Simulation summary

Within harmonic transition-state theory on r2SCAN+rVV10//rev-vdW-DF2, the loss of one H atom from adsorbed CH3CH2CH3 to the Co(0001) surface, leaving CH3CH2CH2* and H* (remark: the same calculation in rev-vdW-DF2 missed its lab check on barriers) is found to have a log10 k_fwd (s⁻¹) at 200 °C of 3.4, a log10 k_fwd (s⁻¹) at 300 °C of 4.8, a log10 k_fwd (s⁻¹) at 400 °C of 5.9, a log₁₀(k_−1/s⁻¹), reverse step, per site with θ = 1 for each reacting adsorbate, T = 300 °C of 3.8 and a log10 of the reactive sticking probability at 300 °C of -6.7.
Within LAK on r2SCAN geometries, an In atom (bonded to 5 O; 3.94 Å from the defect) at an O vacancy holding one H (charge -1; as H on metal; the missing O was bonded to 3 In; nearest metals Ga at 1.6 Å, In at 2.1 Å, In at 2.1 Å, In at 2.2 Å and In at 3.9 Å) in amorphous InGaZnO_x (In/Ga/Zn molar ratio 10/1/1) (remark: such values missed their lab check, which had only other elements; a learned potential made the glass; it may ionize in a larger cell; metals trap two of the electrons, and in HSE06 such forms are almost never as stable as charge +1) is found to have an indium-115 quadrupolar coupling C_Q of -152 MHz.